DFT results

GGA-PBEsol predicts that a neutral I vacancy (site 1 of 2) in Sr2TlInI6 (R3) (30-atom cell) has a net spin magnetic moment per cell of 1 μ_B and a largest on-site spin moment of 0.083 μ_B. GGA-PBEsol gives the (100) surface of In2BSb3 (I-4m2) (4.2 Å film) a surface energy σ of 0.40 J/m2. r²SCAN+D3(BJ) gives the neutral He interstitial in Au₃O₆Tl (C2/m) (30 atoms per supercell, pure elements as reference) a ΔEf of 0.49 eV. r2SCAN meta-GGA gives a Bi dopant on a Te site (site 6 of 7) in Mo₂STe₇W₂ (P1) (site fraction 1/14) (remark: doubtful: the moment doesn't fit the electron count, so bands are partly filled on this k-mesh) a theoretical largest energy gap near the Fermi level of 0.453 eV and a theoretical energy gap between occupied and unoccupied states of 0.000 eV. HSE06 hybrid DFT predicts that Co₆FeGa₅ (Cmmm) (remark: doubtful: it includes the strain energy of another functional's geometry) has a formation energy per atom of -0.18 eV atom⁻¹. HSE06 hybrid DFT gives a P dopant on a Se site in BaCuLaS₂Se (Cmcm) (site fraction 1/6) (remark: doubtful: a hybrid seldom loses a moment, so this one has probably kept a false state from its start) a theoretical largest energy gap near the Fermi level of 1.728 eV, a theoretical energy gap between occupied and unoccupied states of 0.000 eV, a net spin magnetic moment per cell of 0.000 μ_B and a largest on-site spin moment of 0.000 μ_B. HSE06 hybrid DFT gives a W dopant on a Ti site in Al₄CuTi (I4/mmm) (site fraction 1/4) a near-Fermi-level density of states (DOS, window half-width ≈ 0.4 eV) of 0.439 states/eV per atom. SevenNet-l3i5 (machine-learned potential) gives a Zr dopant on a Bi site (site 2 of 3) in Bi₃SbTe₆ (P2₁/m) (site fraction 1/12) a substitutional energy of -1.47 eV.